First-principles data

Al substituting for Sc at the asymmetric 35.4° grain boundary (1 -4 1)/(-11 -4 5) (Σ27) in L12 Al3Sc, areal antisite concentration of 0.94 nm⁻², lowest-energy geometry obtained by DFT (PBEsol) (remark: not checked against measurements) => segregation energy from a substitutional site in bulk Al3Sc (negative if bound) (mean per antisite atom) -1.75 eV